1. triclinic GdZn7TiV15O48 (space group P1, #1): HSE06 calculated bandgap energy 3.69 eV
2. Ga16TeO24F6 (space group P-3): HSE06 calculated bandgap energy 3.88 eV
3. 4H-indium nitride, start: HSE06: GW (G0W0 from HSE06) calculated bandgap energy 0.77 eV; vs lab value: InN (wurtzite, P63mc): band gap 0.69 eV (0 K)
4. Sr19O18(O2) (space group P4/nnc): HSE06 calculated bandgap energy 4.71 eV